Computed values

Al2AsP (P-4m2, #115); DFT (r2SCAN); energy of mixing from AlAs and AlP in the F-43m structure 7.076 meV/atom